{"formula": "CuSbSe", "sg": "Pnma", "case": "(301) face", "xc": "r2SCAN+rVV10", "work function [eV]": 4.8}
{"formula": "InRu₃V₂", "sg": "P-3m1", "case": "(10-12) face", "xc": "DFT-r2SCAN", "work function [eV]": 4.6}
{"formula": "Bi₂Al₂Ho₅", "sg": "Cmce", "case": "(100) face", "xc": "r2SCAN+rVV10", "work function [eV]": 4.2}
{"formula": "Al₄Co₂Mn", "sg": "R-3m", "case": "(11-20) face", "xc": "DFT-r2SCAN", "work function [eV]": 4.7}
{"formula": "Zr2Nb2C3", "sg": "C2/m", "case": "(201) surface", "xc": "DFT-r2SCAN", "work function [eV]": 3.5}
{"formula": "CuTbSi₂", "sg": "Cmcm", "case": "(150) face", "xc": "DFT-r2SCAN", "work function [eV]": 4.1}
{"formula": "Co2Al", "sg": "P-3m1", "case": "(01-12) surface", "xc": "DFT-r2SCAN", "work function [eV]": 4.9}
{"formula": "CuCo₂Fe₈", "sg": "C2/m", "case": "(010) face", "xc": "DFT-r2SCAN", "work function [eV]": 3.8}